Calculated properties

Within DFT-r2SCAN, TaTi₂YO₈ (C2/m) is found to have a NN Ti–O separation of 1.82 Å, a NN Ta–O separation of 1.97 Å and a NN Y–O separation of 2.22 Å.

Within DFT-r2SCAN, Tl₃Na₂KF₆ (C2/m) is found to have a ΔH_f of -2.36 eV/atom.

Within DFT-HSE06, C₃₅H₂₄N₂O₁₄Rh₂ (P1̄) is found to have a computed band gap of 2.82 eV.

Ag12GaAl6 (R-3) was studied in DFT-r2SCAN, where its ε′(633 nm) equals -17 and its ε_2 at 633 nm equals 18.